Q: What does r²SCAN give for AgMgY (P-62m, hexagonal)?
A: The enthalpy of formation is -0.3 eV/atom.